orthorhombic Co2AlO4 (Imma) by r2SCAN+U -> net magnetic moment μ 0.00 μB/atom
tetragonal ordered Mg0.2Cd0.8Se (I-4) by r2SCAN+rVV10 -> net magnetic moment μ 0.00 μB/atom
tetragonal Y3Si2 (P4/mbm) by DFT (LDA) -> net magnetic moment μ 0.00 μB/atom
La3CdO (Imma) by r2SCAN+rVV10 -> net magnetic moment μ 0.00 μB/atom
rhombohedral Ag3Tl3P2 (R-3m) by r2SCAN+rVV10 -> net magnetic moment μ 0.00 μB/atom
monoclinic Bi4RhGe5O18 (Pm) by DFT-r2SCAN (remark: the magnetic order is undecided) -> net magnetic moment μ 0.04 μB/atom
pyrochlore Lu2Ti2O7 (Fd-3m) by r2SCAN+U -> net magnetic moment μ 0.00 μB/atom
Ga4SnSb2Te (I-42m) by DFT-HSE06 -> net magnetic moment μ 0.00 μB/atom
monoclinic Ba2AlTe4 (P2_1/m) by r2SCAN+rVV10 -> net magnetic moment μ 0.00 μB/atom
monoclinic Rb3PbF6 (P2_1/c) by DFT-r2SCAN (remark: the magnetic order is undecided) -> net magnetic moment μ 0.00 μB/atom
tetragonal DyIr2Si2 (I4/mmm) by DFT-r2SCAN (remark: 4f moments left out) -> net magnetic moment μ 0.00 μB/atom
MnSn8Ge15O48 (P1) by DFT-r2SCAN (remark: the magnetic order is undecided) -> net magnetic moment μ 0.04 μB/atom